Calculated properties

In the lab, WSnO4 (phase not stated) shows a formation enthalpy of -1163 kJ/mol, or -2.009 eV/atom (298 K).
Q: What does DFT-PBEsol give for WSnO4 (space group P213)?
A: The formation energy is -1.89 eV atom⁻¹.

Task: estimate the AM05 result for Cs2KPb2Cl8 (cesium potassium lead chloride) (space group P-1) (remark: doubtful: it includes the strain energy of another functional's geometry).
Answer: formation energy -1.55 eV atom⁻¹

Task: estimate the DFT (LDA) result for intermetallic Ti4Mo3 (space group C2/m) (remark: doubtful: it includes the strain energy of another functional's geometry).
Answer: formation energy -0.12 eV atom⁻¹

Task: estimate the HSE06+D3(BJ) result for C9H8BrNS (space group P-1) (remark: doubtful: it includes the strain energy of another functional's geometry).
Answer: formation energy 0.03 eV atom⁻¹